Computed values

the gas-phase reaction InI3 + H2S → InI2(SH) + HI / PBE0-D3(BJ) (remark: not checked against measurements) / reaction enthalpy at 298 K 51.1 kJ/mol / reaction entropy at 298 K and 1 bar 10 J/(mol K)
gas-phase reaction HfH4 + NH3 → HfH3(NH2) + H2 / PBE0-D3(BJ) (remark: not checked against measurements) / reaction enthalpy at 298 K -131.7 kJ/mol / reaction entropy at 298 K and 1 bar 6 J/(mol K)
the gas-phase ligand exchange SiH3N(CH3)2 + AlI3 → SiH3I + Al(N(CH3)2)I2 / r²SCAN-D4//ωB97X-D3(BJ) (remark: not checked against measurements) / reaction enthalpy at 298 K 11.4 kJ/mol
the gas-phase reaction Co(iPr-amd)2 → CoH(iPr-amd) + CH3CH(CH3)NC(CH3)NC(CH3)CH3, iPr-amd: N,N'-diisopropylacetamidinate / optB88-vdW//PBE0-D3(BJ) (remark: not checked against measurements) / reaction enthalpy at 298 K 229.6 kJ/mol
gas-phase reaction ZnH(NEt2) → ZnH(NHEt) + C2H4 / ωB97M-V//PBE0-D3(BJ) (remark: not checked against measurements) / reaction enthalpy at 298 K 81.0 kJ/mol / Gibbs energy of reaction at 298 K and 1 bar 30 kJ/mol / Gibbs energy of reaction at 500 K and 1 bar -5 kJ/mol / Gibbs energy of reaction at 700 K and 1 bar -40 kJ/mol
gas-phase reaction ZnH(NiPr2) → Zn + HNiPr2 / CCSD(T)//PBE0-D3(BJ) (remark: not checked against measurements) / reaction enthalpy at 298 K 25.3 kJ/mol
gas-phase reaction Al(CH3CH(CH2)CH3)Cl2 → AlCl2 + CH3CH(CH2)CH3 / ωB97M-V//PBE0-D3(BJ) (remark: not checked against measurements) / reaction enthalpy at 298 K 343.1 kJ/mol
the gas-phase reaction Ti(C5Me5)H(OMe)2 → Ti(C5Me5)(OMe) + MeOH / PBE0-D3(BJ) (remark: not checked against measurements) / reaction enthalpy at 298 K 232.0 kJ/mol / reaction entropy at 298 K and 1 bar 197 J/(mol K)
gas-phase insertion reaction of SiH2 with Al(CH3)2Cl giving Al(SiH2CH3)(CH3)Cl / PBE0-D3(BJ)//ωB97X-D3(BJ) / reaction enthalpy at 298 K -240.2 kJ/mol
gas-phase reaction Hhfac → CF3CCC(CF3)O + H2O, Hhfac: hexafluoroacetylacetone (enol), hfac: hexafluoroacetylacetonate / CCSD(T)//PBE0-D3(BJ) (remark: not checked against measurements) / reaction enthalpy at 298 K 190.4 kJ/mol
the gas-phase reaction P(OiPr)3 → PH(OiPr)2 + Me2CO / ωB97M(2)//PBE0-D3(BJ) (remark: not checked against measurements) / reaction enthalpy at 298 K 124.6 kJ/mol
gas-phase ligand exchange between SiH2Cl2 and Al(CH3)3 to form SiH2ClCH3 and Al(CH3)2Cl / r²SCAN-D4//ωB97X-D3(BJ) (remark: not checked against measurements) / reaction enthalpy at 298 K -88.0 kJ/mol
gas-phase oxidative addition of H2 to Ni(PF3)3 to form NiH2(PF3)3 / PW6B95-D3(BJ)//ωB97X-D3(BJ) (remark: the same calculation in ωB97M-V missed its lab check on transition metals' reaction enthalpies; a species has a lower, rearranged form) / reaction enthalpy at 298 K 17.3 kJ/mol
the gas-phase reaction ZrCpCl3 → ZrCl3 + Cp / ωB97M-V//PBE0-D3(BJ) (remark: not checked against measurements) / reaction enthalpy at 298 K 414.0 kJ/mol
gas-phase reaction Ru(cod)(CO)3 → Ru(cod)(CO)2 + CO, cod: 1,5-cyclooctadiene / optB88-vdW//PBE0-D3(BJ) (remark: the same calculation in ωB97M-V missed its lab check) / reaction enthalpy at 298 K 137.7 kJ/mol
gas-phase oxygen transfer Ir(acac) + N2O → IrO(acac) + N2, acac: acetylacetonate / PBE0-D3(BJ)//ωB97X-D3(BJ) (remark: the same calculation in ωB97M-V missed its lab check on transition metals' reaction enthalpies; strong spin-orbit coupling is left out) / reaction enthalpy at 298 K -304.1 kJ/mol
gas-phase reaction Cu(dmap)2 → CuH(dmap) + CH3N(CH3)CH2C(CH3)O, dmap: 1-dimethylamino-2-propoxide / r²SCAN+rVV10//PBE0-D3(BJ) (remark: not checked against measurements) / reaction enthalpy at 298 K 201.8 kJ/mol
gas-phase reaction MoCl4(NCMe)2 + H2 → MoHCl3(NCMe)2 + HCl, NCMe: acetonitrile / ωB97M-V//PBE0-D3(BJ) (remark: not checked against measurements) / reaction enthalpy at 298 K 92.2 kJ/mol / Gibbs energy of reaction at 298 K and 1 bar 83 kJ/mol / Gibbs energy of reaction at 500 K and 1 bar 78 kJ/mol / Gibbs energy of reaction at 700 K and 1 bar 73 kJ/mol
gas-phase protolysis IrCp(CO)2 + HCOOH → Ir(HCOO)(CO)2 + CpH / r²SCAN-D4//ωB97X-D3(BJ) (remark: the same calculation in ωB97M-V missed its lab check on transition metals' reaction enthalpies) / reaction enthalpy at 298 K 52.7 kJ/mol
gas-phase reaction SnBr4 + H2S → SnBr3(SH) + HBr / PBE0-D3(BJ) (remark: not checked against measurements) / reaction enthalpy at 298 K 32.9 kJ/mol / reaction entropy at 298 K and 1 bar 21 J/(mol K)
the gas-phase reaction Co(tmeda)Cl2 → Co(tmeda)Cl + Cl, tmeda: tetramethylethylenediamine / RPBE//PBE0-D3(BJ) (remark: not checked against measurements) / reaction enthalpy at 298 K 354.0 kJ/mol
gas-phase reaction Ni(EtCp)2 + NH3 → Ni(EtCp)(NH2) + EtCpH / r²SCAN-D4//PBE0-D3(BJ) (remark: not checked against measurements) / reaction enthalpy at 298 K 124.3 kJ/mol
gas-phase ligand exchange Ru(EtCp)2 + AlH3 → RuH(EtCp) + AlH2(EtCp) / PW6B95-D3(BJ)//ωB97X-D3(BJ) (remark: not checked against measurements) / reaction enthalpy at 298 K 268.9 kJ/mol
gas-phase reaction MoOF4 + SiH(NH2)3 → MoH(O)F3 + SiF(NH2)3, second reactant: a molecular model of a hydride on nitride; surface modeled: silicon nitride / PBE0-D3(BJ)//ωB97X-D3(BJ) (remark: not checked against measurements) / reaction enthalpy at 298 K -51.6 kJ/mol